{"formula": "CaF2(111) slab", "case": "reaction Ca(PMe3)* + 2 F* → Ca vacancy + CaF2(PMe3)(g) at a top Ca atom (originally bonded to 7 F), surface area of 1.52 nm² per cell", "xc": "ωB97M-V//r2SCAN+rVV10", "remark": "not checked against measurements", "desorption energy (E_des) of the etch product [eV]": 6.40}
{"formula": "LaCl3(10-10)", "case": "reaction La(DME)* + 3 Cl* → La vacancy + LaCl3(DME)(g) (DME = 1,2-dimethoxyethane) at a top La atom (originally bonded to 8 Cl), 1.96 nm² cell", "xc": "RPBE//r2SCAN+rVV10", "remark": "not checked against measurements", "desorption energy (E_des) of the etch product [eV]": 1.03}